Task: estimate the r2SCAN ΔSCF on r2SCAN+rVV10 geometries result for a Si atom (in a molecule with no bond to the surface; bonded to 3 O and C) of intact adsorbed Si(nPr)(OMe)3 on amorphous SiO2 with 4.1 Si-CH3 per nm² (coverage 0.69 per nm²) (remark: its lab check passed, but had no case like this; one small patch, and a learned potential made the glass).
Answer: EB(Si 2p3/2) (adsorbate-free surface E_vac = 0, calibrated to one experimental line) 106.43 eV, Si 2p3/2 relative binding energy (substrate line set to zero) -1.66 eV, initial-state contribution to the substrate-referenced silicon 2p3/2 binding-energy shift -1.64 eV and final-state contribution to the Si 2p3/2 core-level shift relative to the substrate peak -0.02 eV